Computed values

According to DFT (PBEsol), the band of the rock of CH3 bonded to Si (mixed with the motion of the slab's own bonds; antisymmetric Si-C stretch of CH3 bonded to Si; the 3rd highest in wavenumber of 3 such; one mode per cell) at the reacting site after the step O-H* + O-SiMe2(NMe2)* → (O)2SiMe2* + HNMe2 (earlier: SiMe2(NMe2)2 binds at O-H and loses NMe2 as HNMe2) on amorphous SiO<sub>2</sub> with a surface OH density of 4.1 nm⁻² (in-plane cell area of 1.5 nm²) (remark: not checked against measurements; one small patch, and a learned potential made the glass; the product may have lower forms; less sure, as it couples to atoms that were held) has an infrared intensity (per cell, field normal to the surface) of 0.0 km/mol. At the rev-vdW-DF2 level, the band of the antisymmetric Si-Cl stretch of Cl bonded to Si (2 modes per cell) at the reacting site after the step SiCl2(g) + Cl* → SiCl3* (at a surface Si atom) on Cl-passivated Si(001)-2×1 (in-plane cell area of 2.4 nm²) (remark: not checked against measurements; the product may have lower forms) shows an infrared intensity (per cell, field normal to the surface) of 31 km/mol.